Computed values

With DFT-LDA, we obtain for HfSn2SiO8 [Cmm2] (under uniaxial strain of -0.75% in the [010] direction) a theoretical smallest direct gap of 1.810 eV.
Calculations on a sheet of PbO (in-plane uniaxial ε = +6%, ⊥ shortest lattice translation) with DFT (PBE) yield a theoretical smallest direct gap of 2.509 eV.
Calculations on CSi5N8 [I-4] (under uniaxial strain of -1.5% in the [001] direction) with GLLB-SC yield a theoretical smallest direct gap of 4.611 eV.
With HSE06@PBE, we obtain for HfSiO4 [P-3m1] a theoretical smallest direct gap of 5.426 eV.
With HSE06 hybrid DFT, we obtain for GeSnO4 [F-43m] a theoretical smallest direct gap of 3.896 eV.
Calculations on SnSiC2 [I-42d] with HSE06@PBE yield a theoretical smallest direct gap of 2.090 eV.
Calculations on Sc3In2AlN6 [C2/m] with PBE0 yield a theoretical smallest direct gap of 3.836 eV.
With DFT (PBEsol), we obtain for LaYGa2O6 [P4/mmm] a theoretical smallest direct gap of 3.494 eV.